First-principles data

- Ca6CuAg2 [Immm]: r2SCAN states at the Fermi level per eV per atom of its element (Ca 3d) 0.69, states at the Fermi level per eV per atom of its element (Cu 3d) 0.049, states at the Fermi level per eV per atom of its element (Ag 4d) 0.025
- Mg3Zn3In8 [Immm]: r2SCAN states at the Fermi level per eV per atom of its element (Zn 3d) 0.009, states at the Fermi level per eV per atom of its element (In 5s) 0.10, states at the Fermi level per eV per atom of its element (In 5p) 0.38
- FeNi3Pd [P-1]: r2SCAN states at the Fermi level per eV per atom of its element (Fe 3d) 0.35, states at the Fermi level per eV per atom of its element (Ni 3d) 0.70, states at the Fermi level per eV per atom of its element (Pd 4d) 0.39
- LaPt3AuB [P6/mmm]: r2SCAN states at the Fermi level per eV per atom of its element (La 5d) 0.48, states at the Fermi level per eV per atom of its element (La 4f) 0.087, states at the Fermi level per eV per atom of its element (Pt 5d) 0.22, states at the Fermi level per eV per atom of its element (Au 5d) 0.085, states at the Fermi level per eV per atom of its element (B 2p) 0.30
- Y2PtSi3 [Fmmm]: r2SCAN states at the Fermi level per eV per atom of its element (Y 4d) 0.81, states at the Fermi level per eV per atom of its element (Pt 5d) 0.20, states at the Fermi level per eV per atom of its element (Si 3p) 0.14
- CrB-type SrGe: r2SCAN states at the Fermi level per eV per atom of its element (Sr 4d) 0.29, states at the Fermi level per eV per atom of its element (Ge 4s) 0.029, states at the Fermi level per eV per atom of its element (Ge 4p) 0.16
- Mg8PtIn5 [I-4m2]: r2SCAN states at the Fermi level per eV per atom of its element (Pt 5d) 0.15, states at the Fermi level per eV per atom of its element (In 5s) 0.11, states at the Fermi level per eV per atom of its element (In 5p) 0.47
- BaAu2Si2 [I4/mmm]: r2SCAN states at the Fermi level per eV per atom of its element (Ba 5d) 0.41, states at the Fermi level per eV per atom of its element (Au 5d) 0.11, states at the Fermi level per eV per atom of its element (Si 3p) 0.41
- rock-salt AgF [Fm-3m]: r2SCAN states at the Fermi level per eV per atom of its element (Ag 4d) 0.078, states at the Fermi level per eV per atom of its element (F 2p) 0.031
- LaRhP [I4_1md]: r2SCAN states at the Fermi level per eV per atom of its element (La 5d) 0.38, states at the Fermi level per eV per atom of its element (La 4f) 0.067, states at the Fermi level per eV per atom of its element (Rh 4d) 0.53, states at the Fermi level per eV per atom of its element (P 3p) 0.38
- Ni4CoO8 [C2/m]: r²SCAN+U states at the Fermi level per eV per atom of its element (Ni 3d) 0.10, states at the Fermi level per eV per atom of its element (Co 3d) 0.12, states at the Fermi level per eV per atom of its element (O 2p) 0.12
- SrNi2Sb2 [P4/nmm]: r2SCAN states at the Fermi level per eV per atom of its element (Sr 4d) 0.38, states at the Fermi level per eV per atom of its element (Ni 3d) 0.73, states at the Fermi level per eV per atom of its element (Sb 5s) 0.063, states at the Fermi level per eV per atom of its element (Sb 5p) 0.42
- Y8C3Se3S [R-3m]: r2SCAN states at the Fermi level per eV per atom of its element (Y 4d) 0.52, states at the Fermi level per eV per atom of its element (C 2p) 0.091, states at the Fermi level per eV per atom of its element (Se 4p) 0.050, states at the Fermi level per eV per atom of its element (S 3p) 0.010
- RbHgSnTe3 [Cmcm]: r²SCAN+rVV10 states at the Fermi level per eV per atom of its element (Hg 5d) 0.016, states at the Fermi level per eV per atom of its element (Sn 5s) 0.47, states at the Fermi level per eV per atom of its element (Sn 5p) 0.079, states at the Fermi level per eV per atom of its element (Te 5s) 0.003, states at the Fermi level per eV per atom of its element (Te 5p) 0.55
- YCu6O8Cl [Fm-3m]: r2SCAN states at the Fermi level per eV per atom of its element (Y 4d) 0.009, states at the Fermi level per eV per atom of its element (Cu 3d) 0.12, states at the Fermi level per eV per atom of its element (Cl 3p) 0.015, states at the Fermi level per eV per atom of its element (O 2p) 0.11
- Y3In3Al [C2/m]: r2SCAN states at the Fermi level per eV per atom of its element (Y 4d) 0.83, states at the Fermi level per eV per atom of its element (In 5s) 0.025, states at the Fermi level per eV per atom of its element (In 5p) 0.26, states at the Fermi level per eV per atom of its element (Al 3p) 0.20
- Y3Mg3IrCuGa [P-6]: r2SCAN states at the Fermi level per eV per atom of its element (Y 4d) 1.23, states at the Fermi level per eV per atom of its element (Ir 5d) 0.27, states at the Fermi level per eV per atom of its element (Cu 3d) 0.078, states at the Fermi level per eV per atom of its element (Ga 4s) 0.026, states at the Fermi level per eV per atom of its element (Ga 4p) 0.58
- Ni6Cu5Al [Immm]: r2SCAN states at the Fermi level per eV per atom of its element (Ni 3d) 0.84, states at the Fermi level per eV per atom of its element (Cu 3d) 0.20, states at the Fermi level per eV per atom of its element (Al 3p) 0.20
- MgZr4Ag [P4/mmm]: r2SCAN states at the Fermi level per eV per atom of its element (Zr 4d) 0.86, states at the Fermi level per eV per atom of its element (Ag 4d) 0.036
- Mg4PtSn3 [P4/mmm]: r2SCAN states at the Fermi level per eV per atom of its element (Pt 5d) 0.28, states at the Fermi level per eV per atom of its element (Sn 5s) 0.085, states at the Fermi level per eV per atom of its element (Sn 5p) 0.43
- La4Mg3Ir2 [P2/m]: r2SCAN states at the Fermi level per eV per atom of its element (La 5d) 0.85, states at the Fermi level per eV per atom of its element (La 4f) 0.080, states at the Fermi level per eV per atom of its element (Ir 5d) 0.24
- Hf2Zr3TiN6 [C2/m]: r2SCAN states at the Fermi level per eV per atom of its element (Hf 5d) 0.33, states at the Fermi level per eV per atom of its element (Zr 4d) 0.52, states at the Fermi level per eV per atom of its element (Ti 3d) 1.11, states at the Fermi level per eV per atom of its element (N 2p) 0.11
- Li3Pt2P [I4_1/amd]: r2SCAN states at the Fermi level per eV per atom of its element (Pt 5d) 0.16, states at the Fermi level per eV per atom of its element (P 3p) 0.48
- Nb8W2Mo [C2/m]: r2SCAN states at the Fermi level per eV per atom of its element (Nb 4d) 0.85, states at the Fermi level per eV per atom of its element (W 5d) 0.64, states at the Fermi level per eV per atom of its element (Mo 4d) 0.61